DFT results

A neutral Au vacancy in PtAu (P4/nmm) (36-atom cell, Au-rich) was studied in SevenNet-l3i5 (machine-learned potential), where its E_form equals 0.55 eV.
Within r2SCAN+rVV10, a neutral Ga vacancy (V_Ga) in orthorhombic RuNiGaAl (#47) (32-atom supercell, elemental reference states) is found to have an E_form of 2.36 eV.
Within PBEsol, hexagonal ZrCoC (#189) is found to have a single-crystal elastic constant C13 of 205.6 GPa, a single-crystal elastic constant C33 of 420.8 GPa, a single-crystal elastic constant C44 of 149.7 GPa, a max. atomic spin moment ms of 0.570 μB, an isotropic Poisson ratio (VRH) of 0.327 and a polycrystalline longitudinal sound velocity of 6.865 km/s.
Within HSE06, Be4Sn4P6BiSb (P1) is found to have a mixing enthalpy with respect to C2 Be2Sn2P3Sb and C2 Be2Sn2P3Bi of 0.547 meV per atom.